Within HSE06, Co incorporated on the La sublattice (Co_{La}) in hexagonal La2O3 (charge -1, spin 3/2, about C3v symmetry, nucleus: Co with 4 O at 2.00 to 2.08 Å, part of the defect and with the most spin) (remark: not checked against measurements) is found to have a ⁵⁹Co NQCC of -91.3 MHz and an EFG asymmetry parameter η of 0.00. Within r2SCAN on HSE06 geometries, Co on Ge's site in rutile GeO2 [P42/mnm] (charge -2, spin 3/2, about D2h symmetry, nucleus: Co with 6 O at 2.01 Å, part of the defect and with the most spin) (remark: not checked against measurements) is found to have a ⁵⁹Co NQCC of -130 MHz.